Calculated properties

Crystal & System & Functional & Result \\
\hline
vacancy-compensated Y-doped Pca2₁ Hf$_{0.75}$Zr$_{0.25}$O$_2$, Y on 12.5% of cation sites and vacancies on 3.12% of O sites & stress-free, one quasi-random Hf21Zr7Y4O62 cell & r2SCAN+rVV10 & mean Bader charge of Y 2.25 e; mean Bader charge of Hf 2.72 e; mean Bader charge of Zr 2.68 e; mean Bader charge of O -1.37 e \\
tetragonal (P42/nmc) HfO$_2$ co-doped with 3.12 at.% Y and 3.12 at.% P (cation basis) & stress-free, one quasi-random Hf30YPO64 cell & r2SCAN+rVV10 & mean Bader charge of Y 2.26 e; mean Bader charge of Hf 2.74 e; mean Bader charge of P 3.87 e; mean Bader charge of O -1.38 e \\
yttrium-doped Hf$_{0.5}$Zr$_{0.5}$O$_2$, antipolar orthorhombic phase (Pbca), 12.5% of cation sites doped, 3.12% of oxygen sites vacant as compensation & clamped to the polar phase's (001) plane at 0% biaxial strain, in its own lowest orientation, one quasi-random Hf14Zr14Y4O62 cell & r2SCAN+rVV10 & mean Bader charge of Y 2.25 e; mean Bader charge of Hf 2.72 e; mean Bader charge of Zr 2.68 e; mean Bader charge of O -1.36 e \\